Simulation summary

With r²SCAN+rVV10, we obtain for monoclinic AgBiSnTe3 (No. 11) an average electron effective mass of 0.28 mₑ. Calculations on KAgZrTeSeS (P21/m) with r²SCAN+rVV10 yield a ΔE_hull of 7 meV/atom, an atomisation energy per atom of 4.28 eV per atom, a calculated density of 5.08 g/cm^3 and a formation enthalpy with spin-orbit coupling of -1.217 eV per atom. Calculations on monoclinic KAg2InF6 (No. 14) with DFT-r2SCAN yield a ΔE_hull of 22 meV/atom, an atomisation energy per atom of 3.63 eV per atom and a calculated density of 5.03 g/cm^3. Calculations on hexagonal BaGaAsO (No. 186) with DFT-r2SCAN yield a C11 of 108 GPa, a C12 of 45.6 GPa, a C13 of 34.1 GPa, a C33 of 88.4 GPa and a C44 of 31.7 GPa. With DFT-r2SCAN, we obtain for cubic MnCoRuSb (No. 216) a Re εr at 633 nm wavelength of 15 and an imaginary dielectric function ε2(633 nm) of 14. Calculations on monoclinic copper(I) sulfide (Cu2S) (No. 4) with DFT-r2SCAN yield a spectral reflectance R(λ) at 450 nm of 34 %, a spectral reflectance R(λ) at 550 nm of 33 %, a spectral reflectance R(λ) at 633 nm of 34 % and a spectral reflectance R(λ) at 650 nm of 34 %. Calculations on orthorhombic KBeCrS3 (No. 63) with DFT-HSE06 yield a theoretical energy gap of 2.35 eV. Calculations on La2Zn3Ge (Pmm2) with DFT-r2SCAN yield a ħω_p of 2.96 eV, a root-mean-square Fermi velocity of 3.52 ×10⁵ m/s, a product of resistivity and mean free path of 21.8 ×10⁻¹⁶ Ω m², a min. plasma freq. of 2.65 eV, a highest plasma frequency ωp in any direction of 3.16 eV and a resistivity × MFP along the best axis of 18.8 ×10⁻¹⁶ Ω m². With DFT-r2SCAN, we obtain for orthorhombic BiRu2O7 (No. 24) a calculated density of 6.58 g/cm^3. Calculations on monoclinic LiBi3S5 (No. 12) with DFT-r2SCAN yield an E_f of -0.62 eV per atom. With r²SCAN+rVV10, we obtain for monoclinic LiSrBr3 (No. 15) an average electron effective mass of 0.38 mₑ. Calculations on SrMg2Ag2 (I4/mmm) with DFT-r2SCAN yield a mean Bader atomic volume of strontium of 22.1 Å³, a mean Bader atomic volume of magnesium of 11.0 Å³ and a mean Bader atomic volume of silver of 40.9 Å³. Calculations on trigonal Nb3MnGa2C2 (No. 156) with DFT-r2SCAN yield a density of electronic states at εF of 0.36 per eV per atom. Calculations on Ni7GaB2 (I4/mmm) with DFT-r2SCAN yield a hyperbolic bandwidth of 0.00 eV and an interband ε2 averaged over 800–2500 nm of 54. Calculations on monoclinic Na2CeCdO4 (No. 10) with DFT-HSE06 yield a theoretical energy gap of 3.87 eV. With DFT-r2SCAN, we obtain for Y2Cu6Zn (P-3m1) an absorption cross section per unit volume of a small sphere in water from 400 to 700 nm of 25 μm²/μm³ and an absorption cross section per unit volume of a small sphere in water from 700 to 1350 nm of 3.4 μm²/μm³. Calculations on triclinic C14H12Cl2N2O (No. 2) with r²SCAN+rVV10 yield a G of 4.6 GPa, a Young modulus of 12.4 GPa, a negative ratio of transverse to axial strain of 0.34, a calculated density of 1.52 g/cm^3, a bulk modulus B of 12.2 GPa and an elastic anisotropy index Aᵁ of 3.3. Calculations on Ba2TiSe4 (I4/mmm) with r²SCAN+rVV10 yield a bulk modulus B of 55 GPa. With DFT-r2SCAN, we obtain for hexagonal Zr4AuGaC2 (No. 187) a density of electronic states at εF of 0.63 per eV per atom. With DFT-HSE06, we obtain for orthorhombic C4H4N2NiO10V4 (No. 63) a theoretical energy gap of 1.63 eV. With DFT-HSE06, we obtain for CsCeMnTe3 (Cmcm) a theoretical Eg^dir of 2.47 eV. With r²SCAN+rVV10, we obtain for monoclinic C3H6ClNO (No. 14) a magnitude of the N quadrupole coupling constant of 2.54 MHz, a highest-frequency N NQR line of 2.17 MHz, a Cl-site Vzz of 33.7 ×10²¹ V/m², a (Vxx − Vyy)/Vzz at the Cl site of 0.00, a magnitude of the Cl quadrupole coupling constant of 66.5 MHz and a highest-frequency Cl NQR line of 33.2 MHz. With r²SCAN+rVV10, we obtain for monoclinic Ba3IrCl2 (No. 12) a Ba 5p orbital occupancy per atom of 5.9, a band center ε_5p − EF of occupied Ba states of -14.40 eV, an Ir 5d orbital occupancy per atom of 8.9, a band center ε_5d − EF of occupied Ir states of -2.13 eV, a Cl 3p orbital occupancy per atom of 5.8 and a band center ε_3p − EF of occupied Cl states of -6.30 eV. Calculations on cubic gadolinium arsenide (GdAs) (No. 225) with r²SCAN+rVV10 yield a maximum spin moment within an atomic sphere of 7.03 Bohr magnetons.